an optimally tuned hybrid (PBE-based) run on Li₂SrSiTe₄ [No. 121] finished: tuned fraction of short-range exact exchange = 37.1 %, Wannier function spread (tuning orbital) = 3.07 Å²
an optimally tuned hybrid (PBE-based) run on Cu2ZnSiSeS3 [Cm] finished: tuned fraction of short-range exact exchange = 26.3 %, Wannier function spread (tuning orbital) = 0.72 Å²
an optimally tuned hybrid (PBE-based) run on PbZrO4 [P2/c] finished: tuned fraction of short-range exact exchange = 21.6 %, Wannier function spread (tuning orbital) = 1.12 Å²
an optimally tuned hybrid (PBE-based) run on Ba₂Zr₇O₁₆ [No. 148] finished: tuned fraction of short-range exact exchange = 25.0 %, Wannier function spread (tuning orbital) = 1.45 Å²
an optimally tuned hybrid (PBE-based) run on BaGa₂SiS₆ [No. 1] finished: tuned fraction of short-range exact exchange = 29.7 %, Wannier function spread (tuning orbital) = 2.49 Å²
an optimally tuned hybrid (PBE-based) run on calcite-type cadmium carbonate finished: tuned fraction of short-range exact exchange = 31.7 %, Wannier function spread (tuning orbital) = 2.31 Å²
an optimally tuned hybrid (PBE-based) run on lanthanum oxytelluride [No. 164] finished: tuned fraction of short-range exact exchange = 33.8 %, Wannier function spread (tuning orbital) = 3.20 Å²
an optimally tuned hybrid (PBE-based) run on Sr(SH)I [No. 186] finished: tuned fraction of short-range exact exchange = 47.7 %, Wannier function spread (tuning orbital) = 2.93 Å²
an optimally tuned hybrid (PBE-based) run on HgCd₃Se₄ [No. 215] finished: tuned fraction of short-range exact exchange = 31.5 %, Wannier function spread (tuning orbital) = 3.15 Å²
an optimally tuned hybrid (PBE-based) run on copper thiophosphate [No. 31] finished: tuned fraction of short-range exact exchange = 24.1 %, Wannier function spread (tuning orbital) = 3.52 Å²
an optimally tuned hybrid (PBE-based) run on LaAuO3 [Pbcm] finished: tuned fraction of short-range exact exchange = 21.7 %, Wannier function spread (tuning orbital) = 1.32 Å²
an optimally tuned hybrid (PBE-based) run on Sr₂Si₅N₈ [No. 31] finished: tuned fraction of short-range exact exchange = 25.7 %, Wannier function spread (tuning orbital) = 1.65 Å²